Calculated properties

r2SCAN+rVV10 and PBEsol+U gives MnSbSe2Br in Pnma, No. 62 an electronic permittivity of 10.2, an ionic permittivity of 17.0, a refractive index of 3.19, a birefringence of 0.623, a reflectance below the gap of 0.273 and an electronic polarisability of 22.6 Å³ per formula unit.

r2SCAN predicts that Al2CO (aluminium monoxycarbide) in Pna21, No. 33 (remark: signs depend on the cell's orientation) has an ions' part of the Pockels coefficient (r33) of 1.71 pm/V, an ions' part of the Pockels coefficient (r42) of -0.86 pm/V, an ions' part of the Pockels coefficient (r23) of -0.63 pm/V, an ions' part of the Pockels coefficient (r13) of -0.68 pm/V and an ions' part of the Pockels coefficient (r51) of -0.64 pm/V.

r2SCAN and HSE06 predicts that Rb4CuSi2O7 in P-1, No. 2 has a static permittivity of 6.1.

r2SCAN gives Sc3AlO6 in Cmc21, No. 36 a rms displacement along one axis at 298 K (Sc) of 0.065 Å, a rms displacement along one axis at 298 K (Al) of 0.064 Å and a rms displacement along one axis at 298 K (O) of 0.074 Å.

r2SCAN+U predicts that ZrWO4 in I41/amd, No. 141 has a rms displacement at 298 K (Zr, c) of 0.056 Å, a rms displacement at 298 K (Zr, perpendicular to c) of 0.056 Å, a rms displacement at 298 K (W, c) of 0.048 Å, a rms displacement at 298 K (W, perpendicular to c) of 0.047 Å, a rms displacement at 298 K (O, c) of 0.064 Å and a rms displacement at 298 K (O, perpendicular to c) of 0.063 Å.

PBEsol + spin-orbit coupling gives Hf4BiAsP2 in P-6m2, No. 187 a plasma energy of 2.1 eV, a root mean square Fermi speed of 0.38 ×10⁶ m/s, a states of both spins at Fermi level of 0.23 per eV per atom, an electron phonon coupling lambda of 0.16, a transport electron phonon coupling of 0.17 and a phonon energy below which half of the transport coupling lies of 14 meV.

r2SCAN+rVV10 predicts that NbS2Cl2 in C2/m, No. 12 has a mean phonon frequency (Nb) of 230 cm-1, a mean phonon frequency (S) of 292 cm-1 and a mean phonon frequency (Cl) of 203 cm-1.

r2SCAN + spin-orbit coupling predicts that Sr5As2P6 in C2/m, No. 12 (remark: The undoped crystal's own electrons and holes change the coefficient by 10 μV/K or more up to 10¹⁸ per cm³ at 900 K, and the second set's often at heavier doping and lower temperature too. Those values hang on the gap, and on giving electrons and holes the same relaxation time. r2SCAN usually makes a gap too narrow. HSE06 gives these bands a gap of 1.70 eV) has a undoped carriers of each sign (900 K) of 6.4e+16 per cm³.